formula  symmetry  case  theory  result
orthorhombic PdAg5  Cmmm  -  r2SCAN  cell length a 4.095 Å; lattice parameter b 12.16 Å; c 4.054 Å; mass density 10.63 g/cm³; mean nearest-neighbour (NN) spacing 2.852 Å; minimum nearest-neighbour distance 2.849 Å
monoclinic Sr2PtZn  P21/m  (010) surface, 4.4 Å thin film  PBEsol  DOS within ~0.2 eV of EF 0.231 states/eV per atom
monoclinic cobalt metagermanate  -  -  GAM  magnetic moment 0.60 μB/atom
orthorhombic LuCuO3  Pnma  (100) surface, 6.1 Å thin film  HSE06  calculated smallest direct gap 1.890 eV
hexagonal C40 titanium disilicide  -  -  PBEsol+DMFT  max. long-lived d moment (PM state) 0.085 μ_B; max. d-shell μ_inst 1.635 μ_B; quasiparticle mass enhancement 1/Z 1.093
KAlSTe  I212121  -  PBEsol  arithmetic mean of the Voigt and Reuss shear moduli 10.94 GPa; VRH Young's modulus 28.70 GPa; Poisson's ratio (Hill) 0.311; isotropic aggregate VP 3.590 km/s; vt (polycrystal) 1.879 km/s; Debye temperature from elastic constants 200.9 K
tetragonal Zr4CoGa  P4/mcc  neutral Ga-on-Co antisite defect (GaCo), periodic cell with 24 atoms  r2SCAN  DOS within ~0.4 eV of EF 1.149 states/eV per atom
tetragonal PtCu6  I4/mmm  neutral Cu vacancy (VCu) (site 3 of 3), 35-site supercell, μ_Pt at the Pt-rich limit  PET-OMat-S (machine-learned potential)  ΔEf 1.04 eV
monoclinic SrPb2O2Cl2  C2/m  sheet, 1L  HISS  ionization energy 7.20 eV
LaSbO4  C2/c  (001) surface, 6.1 Å film  PBEsol  specific surface energy 1.06 J/m²
orthorhombic potassium aurate(III)  Cmcm  (100) surface, 10.8 Å thin film  r2SCAN  specific surface energy 0.24 J/m²
orthorhombic ScCoH3  Cmcm  (100) surface, 6.9 Å thin film  LDA  ionization energy 3.35 eV